Calculated properties

Calculations on PtGeTe (space group Pca21) with PBEsol yield a G_H of 68.96 GPa, a Hill-averaged Young's modulus of 174.8 GPa, a Poisson's ratio from the Hill-averaged bulk and shear moduli of 0.268, a polycrystalline longitudinal sound velocity of 4.504 km/s, an aggregate shear-wave velocity V_S of 2.537 km/s and a Debye temperature from elastic constants of 307.4 K. Calculations on CaYCu2Sn2 (space group P-3m1) with PET-MAD-S 1.6 (machine-learned potential) yield a G_H of 36.87 GPa, a Hill-averaged Young's modulus of 90.55 GPa, an elastic constant C11 of 140.7 GPa, an elastic constant C12 of 37.91 GPa, an elastic constant C13 of 35.85 GPa and an elastic constant C33 of 53.96 GPa. Calculations on TiPtIn (space group P63/mmc) with PET-MAD-S 1.6 (machine-learned potential) yield a G_H of 34.45 GPa, a Hill-averaged Young's modulus of 95.77 GPa, an elastic constant C11 of 229.6 GPa, an elastic constant C12 of 164.1 GPa, an elastic constant C13 of 81.72 GPa and an elastic constant C33 of 212.1 GPa. Calculations on Ba7Y3S2 (space group Cmmm) with MACE-MPA-0 (machine-learned potential) yield a G_H of 9.93 GPa, a Hill-averaged Young's modulus of 25.26 GPa, a Poisson's ratio from the Hill-averaged bulk and shear moduli of 0.272, a polycrystalline longitudinal sound velocity of 2.883 km/s, an aggregate shear-wave velocity V_S of 1.614 km/s and a Debye temperature from elastic constants of 148.3 K.